Computed values

| Compound | Symmetry | Theory | Remark | Formation energy [eV per atom] |
|---|---|---|---|---|
| Ti3Pd3GeSi2 | Imm2 | DFT-r2SCAN | - | -0.70 |
| InGa4N4Sb | Imm2 | WC | doubtful: it includes the strain energy of another functional's geometry | -0.35 |